{"formula": "AgMnS₂", "sg": "I-42d, No. 122", "xc": "DFT-r2SCAN", "maximum local magnetic moment [μB]": 3.77, "magnetisation μ0M [T]": 0.54, "absolute DOS spin polarization at EF [%]": 100, "E(lowest non-FM order) − E(FM) [meV per magnetic atom]": 82}
{"formula": "Co2MnSn", "sg": "Fm-3m", "xc": "DFT-r2SCAN", "maximum local magnetic moment [μB]": 3.40, "magnetisation μ0M [T]": 1.15, "absolute DOS spin polarization at EF [%]": 29, "E(lowest non-FM order) − E(FM) [meV per magnetic atom]": 103, "experiment": "ordered moment = 3.6 μB (L2_1, for Mn); Co2MnSn (Fm-3m): saturation magnetisation = 0.993 T (298 K, effective magnetisation, includes small anisotropy contribution; 100 nm film, ferromagnetic resonance)"}
{"formula": "TiVSbO₆", "sg": "Pca2₁, No. 29", "xc": "r²SCAN+U", "remark": "the magnetic order is undecided", "maximum local magnetic moment [μB]": 1.53, "magnetisation μ0M [T]": 0.00, "E(lowest non-FM order) − E(FM) [meV per magnetic atom]": 0.0}
{"formula": "Ca₃Re₅O₂₀", "sg": "I-4, No. 82", "xc": "DFT-r2SCAN", "remark": "the magnetic order is undecided", "maximum local magnetic moment [μB]": 0.14, "magnetisation μ0M [T]": 0.03, "absolute DOS spin polarization at EF [%]": 99}
{"formula": "ZrCo₄Si₂", "sg": "P4₂/mnm, No. 136", "xc": "DFT-r2SCAN", "maximum local magnetic moment [μB]": 1.55, "magnetisation μ0M [T]": 0.77, "absolute DOS spin polarization at EF [%]": 23, "E(lowest non-FM order) − E(FM) [meV per magnetic atom]": 19.4}
{"formula": "MnIr2Au2Al", "sg": "P4mm", "xc": "DFT-r2SCAN", "maximum local magnetic moment [μB]": 3.91, "magnetisation μ0M [T]": 0.00, "absolute DOS spin polarization at EF [%]": 0.00, "E(lowest non-FM order) − E(FM) [meV per magnetic atom]": -83}
{"formula": "Sc₄N₃Br", "sg": "R-3m, No. 166", "xc": "DFT-r2SCAN", "remark": "the magnetic order is undecided", "maximum local magnetic moment [μB]": 0.11, "magnetisation μ0M [T]": 0.06, "absolute DOS spin polarization at EF [%]": 57, "E(lowest non-FM order) − E(FM) [meV per magnetic atom]": 2}
{"formula": "Co₆Ta₂O₉(TeO₃)₂", "sg": "R32, No. 155", "xc": "r²SCAN+U+rVV10", "maximum local magnetic moment [μB]": 2.62, "magnetisation μ0M [T]": 0.00, "E(lowest non-FM order) − E(FM) [meV per magnetic atom]": -3}